The ligand transfer O* + SOBr2 → O-SOBr* + Br*, which hands Br to a top Mo atom (originally bonded to 6 O) on MoO₃(010) (α phase, bare surface) (A = 1.29 nm² per surface cell) was studied in r2SCAN+rVV10 (remark: the slab may be too thin), where its Bader charge of the reacting Mo at the TS equals 2.71 e, its Bader charge of the reacting O at the TS equals -0.93 e, its Bader charge of the reacting S at the TS equals 1.90 e and its Bader charge of the reacting Br at the TS equals -0.39 e.